Calculated properties

1. Ba₄As₂O(001) deposited on hexagonal MoTe₂(0001): r²SCAN+rVV10 with HSE06 band edges valence offset (film less substrate) 0.744 eV, conduction offset (film less substrate) 0.668 eV
2. intermetallic Sc₂CuAl₃ in R-3m: r2SCAN meta-GGA calculated band gap 0.00 eV
3. Pmc21 InGaN2(010) [wurtzite (10-10)] on R-3m NaLuS2(10-14): r²SCAN+rVV10 with HSE06 band edges valence offset (film less substrate) 0.425 eV, conduction offset (film less substrate) -1.23 eV
4. Pnma Rb2ZnCl4(001) on P63mc MgTe(10-10): r²SCAN+rVV10 with HSE06 band edges valence offset (film less substrate) -2.45 eV, conduction offset (film less substrate) 0.396 eV
5. AlAs–In₀.₈₁₂₅Al₀.₁₈₇₅As heterointerface on a (001) In₀.₉₃₇₅Al₀.₀₆₂₅P substrate: HSE06 with spin–orbit coupling electron barrier from the first layer into the second -0.520 eV, hole barrier from the first layer into the second -0.403 eV, calculated first layer's gap 1.68 eV, calculated second layer's gap 0.757 eV
6. Ag(111) on top of SrSb₂O₆(10-11): r²SCAN+rVV10 shortest distance across 2.24 Å, interface dipole -0.880 eV
7. BAs(110) on top of orthorhombic BaTiO₃(010): r²SCAN+rVV10 work of separation 1.48 J/m², shortest distance across 1.43 Å, interface dipole 1.36 eV
8. BiTeCl/HfSeS bilayer: HSE06 with r²SCAN's spin-orbit shift calculated lower sheet's gap 1.41 eV, calculated upper sheet's gap 1.54 eV
9. Cr in Cu at 600 K: r2SCAN meta-GGA free energy of segregation to grain boundaries -0.309 eV, segregation energy at the deepest site -0.399 eV, volume added per dissolved atom 3.88 Å³
10. SnSe(100) (Pnma) on top of InP(110): r²SCAN+rVV10 work of separation 0.444 J/m², shortest distance across 2.68 Å, interface dipole -0.640 eV
11. monolayer BiOI on Au(100): r²SCAN+rVV10 unrelaxed work of separation 0.478 J/m², spacing 3.08 Å, work function of the contact 5.21 eV, change of vacuum level on adding the sheet -0.753 eV
12. GaNb on amorphous HfSiO4: r²SCAN with HSE06 band edges (remark: a learned potential made the glass; doubtful) hole barrier 4.39 eV